We ran HSEsol on tetragonal GaInCu2Te4 (space group I-42m) and found that its magnetic moment is 0.00 μB per atom. We ran revTPSS on tetragonal OsW2Ta (space group P4/nmm) and found that its magnetic moment is 0.00 μB per atom. We ran r2SCAN on MoO3 (space group P21212) and found that its magnetic moment is 0.00 μB per atom. We ran r2SCAN on trigonal Cu2Pt6Ta (space group P-31m) and found that its magnetic moment is 0.00 μB per atom. When monoclinic tin monosulfide (space group P2/c) is calculated with r²SCAN+rVV10, the magnetic moment is 0.00 μB per atom. When Cu3PSe2S2 (space group Pmn21) is calculated with r2SCAN, the magnetic moment is 0.00 μB per atom. We ran r2SCAN on CoNi4Cu11 (space group R3m) (remark: the magnetic order is undecided) and found that its magnetic moment is 0.21 μB per atom. When double perovskite DyBa2SbO6 is calculated with r2SCAN (remark: 4f moments left out), the magnetic moment is 0.00 μB per atom. We ran r2SCAN on orthorhombic Ta2Sc5N8 (space group Immm) and found that its magnetic moment is 0.00 μB per atom. When orthorhombic SnGe2S3 (space group Pmn2_1) is calculated with r²SCAN+rVV10, the magnetic moment is 0.00 μB per atom. When triclinic RhTa2F12·2H2O (space group P-1) is calculated with r²SCAN+rVV10, the magnetic moment is 0.00 μB per atom. We ran r²SCAN+rVV10 on triclinic TcIn30CdSe40S8 (space group P1) and found that its magnetic moment is 0.00 μB per atom. When monoclinic RuSbAs (space group P2_1/c) is calculated with r2SCAN, the magnetic moment is 0.00 μB per atom. We ran r²SCAN+rVV10 on orthorhombic Li3SbSe4 (space group Pna2_1) and found that its magnetic moment is 0.00 μB per atom. When tetragonal Al3CrMoSi (space group P4mm) is calculated with r2SCAN, the magnetic moment is 0.00 μB per atom. When trigonal Ti2NaN3 (space group P-3m1) is calculated with r2SCAN, the magnetic moment is 0.00 μB per atom. When trigonal WTa27ZnSi8N40 (space group P3m1) is calculated with r2SCAN, the magnetic moment is 0.00 μB per atom. When LaLuSe3 (space group Pnma) is calculated with r²SCAN+rVV10, the magnetic moment is 0.00 μB per atom. We ran r²SCAN+rVV10 on rhombohedral Sn4SbTe2 (space group R-3m) and found that its magnetic moment is 0.00 μB per atom. We ran r2SCAN on NaWN2 (space group P63/mmc) (remark: the magnetic order is undecided) and found that its magnetic moment is 0.00 μB per atom. When rhombohedral Ti2ScMnO6 (space group R3) is calculated with r2SCAN (remark: the magnetic order is undecided), the magnetic moment is 0.00 μB per atom. We ran r2SCAN on BaLaZn2Si2 (space group P-3m1) and found that its magnetic moment is 0.00 μB per atom. We ran HSE06+D3 on tetragonal NH4IO4 (space group I4_1/a) and found that its magnetic moment is 0.00 μB per atom. When monoclinic RhSc3S6 (space group C2/c) is calculated with r²SCAN+rVV10, the magnetic moment is 0.00 μB per atom. We ran r²SCAN+rVV10 on trigonal Cd10Ag14Cs3 (space group P-3) and found that its magnetic moment is 0.00 μB per atom. When rhombohedral Mn23O50As2 (space group R-3) is calculated with r²SCAN+U+rVV10, the magnetic moment is 0.95 μB per atom. When orthorhombic Fe4Mg11O15 (space group Immm) is calculated with r2SCAN, the magnetic moment is 0.00 μB per atom. When monoclinic Al6In5ScO18 (space group Cm) is calculated with r2SCAN, the magnetic moment is 0.00 μB per atom. We ran r2SCAN on monoclinic Na7Y2P7O24 (space group P2/c) and found that its magnetic moment is 0.00 μB per atom. We ran r2SCAN on ThCr2Si2-type Zn2BaP2 and found that its magnetic moment is 0.00 μB per atom. When cubic Li2NaSb (space group Fm-3m) is calculated with r²SCAN+rVV10, the magnetic moment is 0.00 μB per atom. When rhombohedral NaTl2BaB3O9 (space group R3) is calculated with r2SCAN, the magnetic moment is 0.00 μB per atom.